## m-HfO2, vacancy–Ba complex (Va_O–Ba_Hf), charge -1, spin 1/2, on the O site with 3 Hf at a mean 2.08 Å, about C1 symmetry, nucleus: O with 4 Hf at 2.17 to 2.27 Å, 2.19 Å from the atom with the most spin
DD-PBE0 on HSE06 geometries results
isotropic part of the ¹⁷O hyperfine tensor: -26.2 MHz
anisotropic part b of the ¹⁷O hyperfine interaction (A∥ = a_iso + 2b): -6.15 MHz
e²qQ/h for ¹⁷O: 0.48 MHz
Voronoi atomic spin population ρ: 0.100 electrons

## theta-Al2O3, H–vacancy complex (H_i–Va_Al), charge +1, spin 3/2, on the Al site with 4 O at a mean 1.77 Å, about Cs symmetry, nucleus: O with 3 Al at 1.80 to 1.94 Å, 3.0 Å from the atom with the most spin, mean of 2 alike
r2SCAN on HSE06 geometries results
remark: in a test radical the isotropic part was over 25% off the all-electron value
isotropic part of the ¹⁷O hyperfine tensor: -20.6 MHz
anisotropic part b of the ¹⁷O hyperfine interaction (A∥ = a_iso + 2b): -24.3 MHz

## monoclinic ZrO2 (space group P21/c), Ta on Zr's site next to interstitial H, charge -1, spin 1/2, about C1 symmetry, nucleus: O with 3 Zr at 2.14 to 2.23 Å and 1 Ta at 2.23 Å, 2.23 Å from the atom with the most spin
PBEsol on HSE06 geometries results
isotropic part of the ¹⁷O hyperfine tensor: 0.45 MHz
anisotropic part b of the ¹⁷O hyperfine interaction (A∥ = a_iso + 2b): -2.97 MHz
e²qQ/h for ¹⁷O: -1.45 MHz
Voronoi atomic spin population ρ: 0.030 electrons